At the ωB97M-V/SMD//B3LYP-D4 with 12 explicit outer waters level, [Ga(H₂O)₆]3+ + C₂H₆O₂ = [Ga(C₂H₆O₂)(H₂O)₄]3+ + 2 H₂O (aqueous) (ligand, in any protonation state: ethylene glycol) (remark: this method missed its lab check; the method's mean absolute error on like measurements is 1.8 log units) shows a binding constant expressed as log10 K at 25 °C of -1.0 and a ΔG° of reaction at 25 °C of 5.5 kJ mol⁻¹. According to PBE0-D3(BJ)/SMD//B3LYP-D4 with 12 explicit outer waters, the aqueous equilibrium [VOF3(H2O)]⁻ + F⁻ ⇌ [VOF4(H2O)]²⁻ (remark: the same calculation in ωB97M-V/SMD missed its lab check; the method's mean absolute error on like measurements is 2.2 log units) has a binding constant expressed as log10 K at 25 °C of 0.1. At the ωB97M-V/SMD//B3LYP-D4 with 12 explicit outer waters plus a DLPNO-CCSD(T) correction found without them level, the complexation reaction [TeCl₄(H₂O)₂] + Cl⁻ → [TeCl₅]⁻ + 2 H₂O in water (remark: the same calculation in ωB97M-V/SMD missed its lab check; the method's mean absolute error on like measurements is 2.3 log units) shows a binding constant expressed as log10 K at 25 °C of 4.0. At the ωB97M-V/C-PCM//B3LYP-D4 with no outer waters level, the ligand substitution [Zn(H₂O)₆]²⁺ + C₇H₅O₂⁻ ⇄ [Zn(C₇H₅O₂)(H₂O)₅]⁺ + H₂O in aqueous medium (ligand, in any protonation state: benzoate) (remark: the same calculation in ωB97M-V/SMD missed its lab check) shows a binding constant expressed as log10 K at 25 °C of 10.6. At the ωB97M-V/SMD//B3LYP-D4 with no outer waters level, the aqueous equilibrium [IrCl4(H2O)2]⁻ + Cl⁻ ⇌ [IrCl5(H2O)]²⁻ + H2O (remark: this method missed its lab check; the method's mean absolute error on like measurements is 8.1 log units) shows a binding constant expressed as log10 K at 25 °C of 3.8 and a ΔG° of reaction at 25 °C of -21.4 kJ mol⁻¹. According to r2SCAN-D4/SMD//B3LYP-D4 with 12 explicit outer waters, the aqueous equilibrium [MnF4(H2O)2]⁻ + F⁻ ⇌ [MnF5(H2O)]²⁻ + H2O (remark: the same calculation in ωB97M-V/SMD missed its lab check; the method's mean absolute error on like measurements is 1.9 log units) has a binding constant expressed as log10 K at 25 °C of -0.9. According to PBE0-D3(BJ)/SMD//B3LYP-D4 with no outer waters, [Fe(H₂O)₆]²⁺ + C₆H₅N₃ ⇌ [Fe(C₆H₅N₃)(H₂O)₅]²⁺ + H₂O in water (ligand, in any protonation state: benzotriazole) (remark: the same calculation in ωB97M-V/SMD missed its lab check; the method's mean absolute error on like measurements is 8.8 log units) has a binding constant expressed as log10 K at 25 °C of 0.6. At the LC-ωPBE-D3(BJ)/SMD//B3LYP-D4 with no outer waters level, [Fe(H₂O)₆]^3+ + C₃H₁₀N₂ <=> [Fe(C₃H₁₁N₂)(OH)(H₂O)₄]^3+ + H₂O (aqueous) (ligand, in any protonation state: 1,3-diaminopropane) (remark: the same calculation in ωB97M-V/SMD missed its lab check; the method's mean absolute error on like measurements is 8.8 log units) shows a binding constant expressed as log10 K at 25 °C of 22.2. At the ωB97M-V/SMD//B3LYP-D4 with no outer waters level, the aqueous-phase ligand substitution [Sr(H₂O)₉]²⁺ + SO₄²⁻ → [Sr(SO₄)(H₂O)₇] + 2 H₂O (ligand, in any protonation state: sulfate) (remark: this method missed its lab check; the method's mean absolute error on like measurements is 8.1 log units) shows a binding constant expressed as log10 K at 25 °C of 6.3 and a ΔG° of reaction at 25 °C of -35.8 kJ mol⁻¹. At the PBE0-D3(BJ)/SMD//B3LYP-D4 with 12 explicit outer waters level, the aqueous equilibrium [BiF(H2O)7]²⁺ + F⁻ ⇌ [BiF2(H2O)5]⁺ + 2 H2O (remark: the same calculation in ωB97M-V/SMD missed its lab check; the method's mean absolute error on like measurements is 2.2 log units) shows a binding constant expressed as log10 K at 25 °C of 5.5. At the LC-ωPBE-D3(BJ)/SMD//B3LYP-D4 with no outer waters level, the aqueous equilibrium [Ba(H2O)9]²⁺ + C4H4O6²⁻ ⇌ [Ba(C4H4O6)(H2O)7] + 2 H2O (ligand, in any protonation state: L-tartrate) (remark: the same calculation in ωB97M-V/SMD missed its lab check; the method's mean absolute error on like measurements is 8.8 log units) shows a binding constant expressed as log10 K at 25 °C of 2.0. At the r2SCAN-D4/SMD//B3LYP-D4 with no outer waters level, [In(C₃H₄N₂)(H₂O)₅]^3+ + C₃H₄N₂ <=> [In(C₃H₄N₂)₂(H₂O)₄]^3+ + H₂O (aqueous) (ligand, in any protonation state: imidazole) (remark: the same calculation in ωB97M-V/SMD missed its lab check; the method's mean absolute error on like measurements is 8.8 log units) shows a binding constant expressed as log10 K at 25 °C of 4.3. At the LC-ωPBE-D3(BJ)/SMD//B3LYP-D4 with no outer waters level, [Ni(C₃H₄N₂)(H₂O)₅]²⁺ + C₃H₄N₂ ⇌ [Ni(C₃H₄N₂)₂(H₂O)₄]²⁺ + H₂O in water (ligand, in any protonation state: pyrazole) (remark: the same calculation in ωB97M-V/SMD missed its lab check; the method's mean absolute error on like measurements is 8.8 log units) shows a binding constant expressed as log10 K at 25 °C of 3.4. At the r2SCAN-D4/SMD//B3LYP-D4 with 12 explicit outer waters level, [Au(H₂O)₄]³⁺(aq) + C₃H₂O₄²⁻(aq) ⇌ [Au(C₃H₃O₄)(OH)(H₂O)₂]⁺(aq) + H₂O (ligand, in any protonation state: malonate) (remark: the same calculation in ωB97M-V/SMD missed its lab check; the method's mean absolute error on like measurements is 1.9 log units) shows a binding constant expressed as log10 K at 25 °C of 13.9. According to PBE0-D3(BJ)/SMD//B3LYP-D4 with 12 explicit outer waters, the ligand substitution [Pb(H₂O)₆]²⁺ + HO₂⁻ ⇄ [Pb(HO₂)(H₂O)₅]⁺ + H₂O in aqueous medium (ligand, in any protonation state: peroxide) (remark: the same calculation in ωB97M-V/SMD missed its lab check; the method's mean absolute error on like measurements is 2.2 log units) has a binding constant expressed as log10 K at 25 °C of 3.2. According to PBE0-D3(BJ)/SMD//B3LYP-D4 with 12 explicit outer waters, the ligand substitution [Co(H₂O)₆]²⁺ + NCS⁻ ⇄ [Co(NCS)(H₂O)₅]⁺ + H₂O in aqueous medium (ligand, in any protonation state: thiocyanate) (remark: the same calculation in ωB97M-V/SMD missed its lab check; the method's mean absolute error on like measurements is 2.2 log units) has a binding constant expressed as log10 K at 25 °C of 4.9. At the r2SCAN-D4/SMD//B3LYP-D4 with 12 explicit outer waters level, aqueous-phase ligand substitution ([Cu(H₂O)₄]⁺ + NH₃ → [Cu(NH₃)(H₂O)₂]⁺ + 2 H₂O) (remark: the same calculation in ωB97M-V/SMD missed its lab check; the method's mean absolute error on like measurements is 1.9 log units) shows a binding constant expressed as log10 K at 25 °C of 6.9. According to PBE0-D3(BJ)/SMD//B3LYP-D4 with 12 explicit outer waters, [Ce(H₂O)₈]^3+ + NH₂OH <=> [Ce(NH₂OH)(H₂O)₇]^3+ + H₂O (aqueous) (ligand, in any protonation state: hydroxylamine) (remark: the same calculation in ωB97M-V/SMD missed its lab check; the method's mean absolute error on like measurements is 2.2 log units) has a binding constant expressed as log10 K at 25 °C of 2.5. At the DLPNO-CCSD(T)/CBS//B3LYP-D4 plus ωB97M-V/SMD solvation with no outer waters level, the aqueous equilibrium [Co(H2O)6]³⁺ + SO4²⁻ ⇌ [Co(SO4)(H2O)5]⁺ + H2O (ligand, in any protonation state: sulfate) (remark: the same calculation in ωB97M-V/SMD missed its lab check; the method's mean absolute error on like measurements is 9.5 log units) shows a binding constant expressed as log10 K at 25 °C of 23.1. According to ωB97M-V/SMD//B3LYP-D4 with 12 explicit outer waters, the aqueous-phase ligand substitution [Cu(H₂O)₆]²⁺ + C₇H₃NO₄²⁻ → [Cu(C₇H₃NO₄)(H₂O)₂] + 4 H₂O (ligand, in any protonation state: dipicolinate) (remark: this method missed its lab check; the method's mean absolute error on like measurements is 1.8 log units; a structure keeps a stray imaginary mode) has a binding constant expressed as log10 K at 25 °C of 13.5 and a ΔG° of reaction at 25 °C of -76.8 kJ mol⁻¹. According to PBE0-D3(BJ)/SMD//B3LYP-D4 with no outer waters, aqueous complex formation ([Ni(H₂O)₆]^2+ + C₂H₈N₂ = [Ni(C₂H₈N₂)(H₂O)₄]^2+ + 2 H₂O) (ligand, in any protonation state: ethylenediamine) (remark: the same calculation in ωB97M-V/SMD missed its lab check; the method's mean absolute error on like measurements is 8.8 log units) has a binding constant expressed as log10 K at 25 °C of 15.0. At the LC-ωPBE-D3(BJ)/SMD//B3LYP-D4 with no outer waters level, the aqueous equilibrium [Al(C2H3O2)2(H2O)4]⁺ + C2H3O2⁻ ⇌ [Al(C2H3O2)3(H2O)3] + H2O (ligand, in any protonation state: acetate) (remark: the same calculation in ωB97M-V/SMD missed its lab check; the method's mean absolute error on like measurements is 8.8 log units) shows a binding constant expressed as log10 K at 25 °C of 9.6. According to ωB97M-V/SMD//B3LYP-D4 with 12 explicit outer waters plus a DLPNO-CCSD(T) correction found without them, the reaction [Ga(H₂O)₆]³⁺ + C₂H₄NO₂⁻ ⇌ [Ga(C₂H₄NO₂)(H₂O)₄]²⁺ + 2 H₂O in aqueous solution (ligand, in any protonation state: glycinate) (remark: the same calculation in ωB97M-V/SMD missed its lab check; the method's mean absolute error on like measurements is 2.3 log units) has a binding constant expressed as log10 K at 25 °C of 11.6. At the ωB97M-V/C-PCM//B3LYP-D4 with no outer waters level, [Hg(NH₃)₂(H₂O)₃]²⁺ + NH₃ ⇌ [Hg(NH₃)₃(H₂O)₂]²⁺ + H₂O in water (remark: the same calculation in ωB97M-V/SMD missed its lab check) shows a binding constant expressed as log10 K at 25 °C of 4.1. At the PBE0-D3(BJ)/SMD//B3LYP-D4 with no outer waters level, the aqueous equilibrium [Ir(NH3)5(H2O)]³⁺ + NH3 ⇌ [Ir(NH3)6]³⁺ + H2O (remark: the same calculation in ωB97M-V/SMD missed its lab check; the method's mean absolute error on like measurements is 8.8 log units) shows a binding constant expressed as log10 K at 25 °C of 12.3. According to ωB97M-V/SMD//B3LYP-D4 with 12 explicit outer waters, [Co(NH₃)₂(H₂O)₄]²⁺ + NH₃ ⇌ [Co(NH₃)₃(H₂O)₃]²⁺ + H₂O in water (remark: this method missed its lab check; the method's mean absolute error on like measurements is 1.8 log units) has a binding constant expressed as log10 K at 25 °C of 2.6 and a ΔG° of reaction at 25 °C of -14.7 kJ mol⁻¹. According to LC-ωPBE-D3(BJ)/SMD//B3LYP-D4 with no outer waters, [Cr(H₂O)₆]^3+ + NO₃^- <=> [Cr(NO₃)(H₂O)₅]^2+ + H₂O (aqueous) (ligand, in any protonation state: nitrate) (remark: the same calculation in ωB97M-V/SMD missed its lab check; the method's mean absolute error on like measurements is 8.8 log units) has a binding constant expressed as log10 K at 25 °C of 3.3. According to r2SCAN-D4/SMD//B3LYP-D4 with no outer waters, [Al(H₂O)₆]^3+ + C₂F₃O₂^- <=> [Al(C₂F₃O₂)(H₂O)₅]^2+ + H₂O (aqueous) (ligand, in any protonation state: trifluoroacetate) (remark: the same calculation in ωB97M-V/SMD missed its lab check; the method's mean absolute error on like measurements is 8.8 log units) has a binding constant expressed as log10 K at 25 °C of 6.8. According to ωB97M-V/SMD//B3LYP-D4 with 12 explicit outer waters, the binding equilibrium C₆H₅O₇³⁻ + [Zn(H₂O)₆]²⁺ ⇄ [Zn(C₆H₅O₇)(H₂O)₃]⁻ + 3 H₂O (aqueous) (ligand, in any protonation state: citrate) (remark: this method missed its lab check; the method's mean absolute error on like measurements is 1.8 log units) has a binding constant expressed as log10 K at 25 °C of 10.8 and a ΔG° of reaction at 25 °C of -61.5 kJ mol⁻¹. At the r2SCAN-D4/SMD//B3LYP-D4 with no outer waters level, the aqueous equilibrium [AgCl2]⁻ + Cl⁻ ⇌ [AgCl3]²⁻ (remark: the same calculation in ωB97M-V/SMD missed its lab check; the method's mean absolute error on like measurements is 8.8 log units) shows a binding constant expressed as log10 K at 25 °C of -0.2. According to r2SCAN-D4/SMD//B3LYP-D4 with no outer waters, the ligand substitution [Pd(H₂O)₄]²⁺ + C₃H₃N₂⁻ ⇄ [Pd(C₃H₄N₂)(OH)(H₂O)₂]⁺ + H₂O in aqueous medium (ligand, in any protonation state: imidazole) (remark: the same calculation in ωB97M-V/SMD missed its lab check; the method's mean absolute error on like measurements is 8.8 log units) has a binding constant expressed as log10 K at 25 °C of 33.8. At the r2SCAN-D4/SMD//B3LYP-D4 with 12 explicit outer waters level, the aqueous equilibrium [Ru(H2O)6]³⁺ + C4H2O4²⁻ ⇌ [Ru(C4H3O4)(OH)(H2O)4]⁺ + H2O (ligand, in any protonation state: maleate) (remark: the same calculation in ωB97M-V/SMD missed its lab check; the method's mean absolute error on like measurements is 1.9 log units) shows a binding constant expressed as log10 K at 25 °C of 7.4.